Within r²SCAN+rVV10, defect chalcopyrite HgGa2Se4 in I-4 is found to have a largest principal effective mass of holes of 0.73 mₑ, a separation ΔE between the top valence band and the next lower band at the hole band edge of 0.00 eV, a minimum interband spacing to the next-higher band over near-edge electron states of 1.53 eV, a minimum splitting between the top two valence bands near the VBM of 0.00 eV and an average effective mass of the heavier carrier of 0.70 mₑ.
Within r²SCAN+rVV10, trigonal InGaS3 in P3m1, no. 156 is found to have a largest principal effective mass of holes of 13.67 mₑ, a separation ΔE between the top valence band and the next lower band at the hole band edge of 0.25 eV, a minimum interband spacing to the next-higher band over near-edge electron states of 2.05 eV, a minimum splitting between the top two valence bands near the VBM of 0.00 eV, an energy separation between the CBM and the opposite-spin conduction band edge of 0.00 eV and an energy separation between the VBM and the opposite-spin valence band edge of 0.00 eV.
SrCaPb2S4 in P21/m was studied in r2SCAN meta-GGA, where its largest principal effective mass of holes equals 11.12 mₑ, its separation ΔE between the top valence band and the next lower band at the hole band edge equals 0.16 eV, its minimum interband spacing to the next-higher band over near-edge electron states equals 0.00 eV, its minimum splitting between the top two valence bands near the VBM equals 0.00 eV, its energy separation between the CBM and the opposite-spin conduction band edge equals 0.00 eV and its energy separation between the VBM and the opposite-spin valence band edge equals 0.00 eV.
orthorhombic Cd3SnSe5 in C222, no. 21 was studied in r²SCAN+rVV10, where its largest principal effective mass of holes equals 1.07 mₑ, its separation ΔE between the top valence band and the next lower band at the hole band edge equals 0.01 eV, its minimum interband spacing to the next-higher band over near-edge electron states equals 0.99 eV, its minimum splitting between the top two valence bands near the VBM equals 0.00 eV, its energy separation between the CBM and the opposite-spin conduction band edge equals 0.00 eV and its energy separation between the VBM and the opposite-spin valence band edge equals 0.00 eV.